compound & space group & system & theory & remark & result \\
\hline
tetragonal Ti-Ta-Ir compound Ti₅TaIr₂ & P4̄m2, No. 115 & Ti_Ta⁰, relative to the pure elements, supercell of 32 atoms & rev-vdW-DF2 & doubtful: it includes the strain energy of another functional's geometry & defect formation energy -0.08 eV \\
LiNbO3-type zinc tin trioxide & R3c, No. 161 & Re_Zn, 1/8 substitution & LDA & - & net spin moment of the cell 3 μB \\
tetragonal Ti-Ir-In compound TiIr₂In & P4/mmm, No. 123 & (110) facet, 10.5 Å slab & r²SCAN & - & work function 4.58 eV \\
trigonal potassium iron molybdenum oxide (KFeMo₂O₈) & P3̄m1, No. 164 & Kᵢ⁰, calculated in a cell of 36 atoms & r²SCAN & - & largest shift of a host atom 0.199 Å \\
orthorhombic W-Rh-Co compound WRh₂Co & Ama2, No. 40 & (010) facet, 9.2 Å slab & r²SCAN & doubtful & largest spin moment on one atom 1.417 μB \\
monoclinic Sr₃Ba₃S₂Te₂Se₂ & P2/m, No. 10 & - & GGA-PBEsol & - & energy of formation -1.92 eV per atom \\
orthorhombic ordered In₀.₆Ga₀.₄P₀.₂Sb₀.₈ & Imm2, No. 44 & As_Sb (site 1 of 4), 1/12 substitution & r²SCAN & - & lattice constant a 4.386 Å; lattice constant b 4.400 Å; lattice constant c 31.26 Å; mean distance from the doped site to its 4 nearest neighbours 2.522 Å; change in volume per atom -1.502 % \\
Cd2SeTe & Cm & (010) surface, 6.7 Å film & HSE06 & - & electron affinity 3.61 eV \\
rhombohedral lutetium scandium aluminum oxide (Lu₂ScAlO₆) & R3, No. 146 & Vac_Lu⁰ (site 1 of 2), calculated in a cell of 40 atoms & mBEEF & - & net spin moment of the cell 3.001 μB; largest spin moment on one atom 0.347 μB \\
hexagonal Zr₃CN₂ & P6̄m2, No. 187 & Cᵢ⁰, calculated in a cell of 36 atoms & GGA-PBEsol & - & density of states within about 0.4 eV of the Fermi level 0.272 states/eV per atom \\
Nb2WReSe8 & Pmm2 & - & r²SCAN & - & density of states within about 0.4 eV of the Fermi level 0.367 states/eV per atom; spin polarisation near the Fermi level -19.11 %; largest spin moment on one atom 0.458 μB \\
orthorhombic Ga₈Ag₃CuV₂Zr₂ & Fmm2, No. 42 & - & MACE-MPA-0 (machine-learned potential) & - & energy of formation -0.16 eV per atom \\
monoclinic ordered Sn₀.₇₅Ge₀.₂₅SSe & Pm, No. 6 & - & PET-OMat-S+D3(BJ) (machine-learned potential) & - & lowest optical phonon at the zone centre (negative if imaginary) 36.80 cm⁻¹ \\
potassium sodium zinc selenide (KNaZnSe₂) & - & film, in (001) orientation,, roughly 8 angstroms thick, using the ordered phase's crystallographic axes, outermost selenium atoms replaced by oxygen & HSE06 & - & calculated smallest direct gap 2.771 eV \\
tetragonal Mo-Ru-Al compound Mo₂RuAl₅ & P4/mmm, No. 123 & - & GGA-PBEsol & - & density of states within about 0.4 eV of the Fermi level 0.725 states/eV per atom \\
trigonal Nb-Co-Pt-Al compound Nb₄CoPtAl₆ & P3̄m1, No. 164 & - & MACE-MPA-0 (machine-learned potential) & - & volume 15.5 Å³ per atom \\